First-principles data

crystal	symmetry	system	theory	remark	effective mass of electrons [m_e]	lab value
calcite-type zinc(II) carbonate	-	-	r2SCAN	-	0.69	-
orthorhombic Ge3SO6	Cmcm	at a pressure of 2 GPa	LDA	-	0.59	-
monoclinic Mg5Zn2O7 (magnesium zinc oxide)	C2/m	-	PBE	-	0.29	-
GeBiInSe4	-	atomically thin sheet	LDA	doubtful: the gap is so narrow that the bands may be inverted	0.13	-
LuScSi2O7	C2	-	PBE	-	2.44	-
rhombohedral InGa5N6 (indium gallium nitride)	R3	-0.8% (11-20) biaxial strain	rev-vdW-DF2	-	0.12	-
tetragonal ScGaB2N4	P-42m	uniaxial [110] strain of +1.6%	PBEsol	-	1.04	-
Ba2Al4AsP3	P21	-1.5% uniaxial strain along [100]	r²SCAN+D3(BJ)+SOC	doubtful: the k-points may have missed a band edge, or a crossing of bands	0.67	-
tetragonal PbTi2SnO6 (lead titanium tin oxide)	P4/mmm	-	PBE	doubtful	0.64	-
ZrSn3S8	-	sheet, +2.4% biaxial strain in its plane	r2SCAN	-	0.41	-
monoclinic HgZnGa4S8 (mercury zinc gallium sulfide)	C2	-	r2SCAN	-	0.23	-
Cd4SiS6	Cc	+3% shear strain between [010] and [001]	PBEsol	-	0.18	-
Al5InP6	P31m	-	PBEsol	-	0.33	-
GaP	R-3m	at 12 GPa	PBEsol	-	0.26	GaP (F-43m) at ambient pressure: electron mass = 0.34 m_e (300 K, optical)
trigonal In3GaSe4 (indium gallium selenide)	P3m1	uniaxial [11-20] strain of +1%	PBE+D3(BJ)	-	0.07	-
rhombohedral Ti4Pt3NiGe4 (titanium platinum nickel germanide)	R3m	+1.5% (0001) biaxial strain	PBEsol	doubtful	2.41	-